First-principles data

[DFT (r2SCAN)] tetragonal La4 O1 Sn2 in I4/mmm: total magnetic moment per atom = 0.21 μ_B/atom
[hybrid DFT (HSE06)] Ag3PbP7 in P21/m: valence-band Nv*K* at the HSE06 level = 3.6, minimum effective mass of holes over all directions at the HSE06 level = 0.41 m0, HSE06 hole effective mass along the heaviest direction = 1.63 m0, min[E_VB1(k) − E_VB2(k)] for the top two valence bands near the VBM (HSE06) = 0.03 eV, assured p-type complexity factor at the HSE06 level = 3.6, assured hole DOS mass mdh calculated with the HSE06 hybrid functional = 1.69 m0
[r2SCAN+rVV10] monoclinic C2 Mo2 Ti1 in C2/c: density = 7.54 g/cm^3, energy relative to competing phases = 109 meV/atom, cohesive energy of the solid = 6.89 eV atom⁻¹, density of states at the Fermi energy = 0.41 per eV per atom
[r2SCAN+rVV10] paraelectric LiNbO3 in R-3c, (02-21) surface (remark: perhaps lowered by a distortion): surface energy γ = 1.23 J/m²